Simulation summary

trigonal PtNi$_{2}$Sb$_{6}$ (P-31m); r²SCAN; Ni–Sb nearest-neighbor distance 2.53 Å; Pt–Sb nearest-neighbor distance 2.70 Å